Calculated properties

- wurtzite GaN (space group No. 186), Zn dopant on a Ga site, charge 0, spin 1/2, about Cs symmetry, nucleus: Ga with 4 N at 1.92 to 1.96 Å, 3.28 Å from the atom with the most spin: r2SCAN on HSE06 geometries (remark: the isotropic part lacks core polarization; in a test radical the isotropic part was over 25% off the all-electron value) isotropic ⁶⁹Ga hyperfine coupling a -18.7 MHz, axial ⁶⁹Ga hyperfine coupling b (A∥ = a + 2b) 1.53 MHz